DFT results

Crystal, Symmetry, Case, Theory, Remark, Cleavage energy [J/m2]
O1-CoO2, -, "2D sheet, layer count 2", PBE+D3(BJ), -, 0.34
Tl2O (thallium oxide), R-3m, "2D sheet, layer count 4", PBE+D3(BJ), -, 0.41
GeSb2Te4, R3m, "sheet, 1 layer", r2SCAN+rVV10, -, 0.33
ordered InSe0.5S0.5, Cm, "2D sheet, layer count 2", r2SCAN+rVV10, -, 0.24
ordered BiSbS1.5Te1.5, Cm, "2D sheet, 1 ML", PBE+D3(BJ), -, 0.40
TaSnSe4 (tantalum tin selenide), P2/m, "2D sheet, 1 ML", vdW-DF-C09, -, 0.45
GeBiSbTe4, Pm, "2D sheet, 1 ML", rev-vdW-DF2, doubtful, 0.38
tolbachite (CuCl2), C2/m, "sheet, 3 layers", SevenNet-0+D3(BJ) (machine-learned potential), -, 0.21
4H-GaSe, -, "2D sheet, layer count 3", rev-vdW-DF2, -, 0.26
tetradymite-type Sb2SeTe2, R-3m, "2D sheet, 1 ML", PBE+D3(BJ), -, 0.46
YOI, P4/nmm, "2D sheet, 1 ML", PBE+D3(BJ), -, 0.30
SnBeS2 (tin beryllium sulfide), Cm, "2D sheet, layer count 3", PBE+D3(BJ), -, 0.46
WSSe, P3m1, "sheet, 2 layers", PBE+D3(BJ), -, 0.60
PbO, Pmn21, "sheet, 3 layers", LDA, doubtful, 0.33
beta-GaS, P63/mmc, "sheet, 4 layers", PBE+D3(BJ), -, 0.30
ordered In0.5Ga0.5S0.5Se0.5, R3m, "2D sheet, layer count 2", LDA, -, 0.19
monoclinic InSe, -, "2D sheet, layer count 3", LDA, -, 0.39
PbSnI6, R3, "sheet, 1 layer", rev-vdW-DF2, -, 0.21
3R-WS2, -, "2D sheet, layer count 5", PBE+D3(BJ), -, 0.58
Bi2Te3 (bismuth telluride), R-3m, "2D sheet, layer count 2", r2SCAN+D4, -, 0.25
Zn2PBr, P3m1, "2D sheet, 1 ML", r2SCAN+D3(BJ), -, 0.30
Ta3Br8 (tantalum bromide), P-3m1, "2D sheet, 1 ML", PBE+D3(BJ), -, 0.32
ordered BiOBr0.5Cl0.5, Imma, "2D sheet, 1 ML", r2SCAN+D3(BJ), -, 0.34
12R-PbI2, -, "2D sheet, layer count 2", MACE-MPA-0+D3(BJ) (machine-learned potential), -, 0.19
ordered In0.5Ga0.5Se, R3m, "2D sheet, layer count 2", r2SCAN+SOC, doubtful: it includes the strain energy of another functional's geometry, 0.03
tetragonal BiOI, -, "2D sheet, layer count 3", revPBE+D3(BJ), -, 0.52
InGa2Se2S, Cm, "2D sheet, layer count 2", PBE+D3(BJ), -, 0.30
GeSSe, P3m1, "2D sheet, 1 ML", PBE+D3, -, 0.31
MoSSe, P63mc, "2D sheet, layer count 4", CHGNet 0.3.0+D3(BJ) (machine-learned potential), -, 0.54
NbSe2, P63/mmc, "sheet, 4 layers", optB88-vdW, -, 0.47
ZrMo2O8 (zirconium molybdenum oxide), P-3m1, "2D sheet, layer count 2", SevenNet-0+D3(BJ) (machine-learned potential), -, 0.47
In2GaSe2S, Cm, "2D sheet, 1 ML", PBE+D3(BJ), -, 0.29